First-principles data

RPBE gives the Co15IrPt56 (001) surface in Cm (slab: large) an adsorption energy of H2O by RPBE of -0.19 eV, an adsorption energy of NH3 by RPBE of -0.91 eV and an adsorption energy of H2O less that of NH3 by RPBE of 0.73 eV. RPBE predicts that the (1-10) surface of La6CuW2O13Cl5 in P-1 has an adsorption energy of H2O by RPBE of -0.98 eV.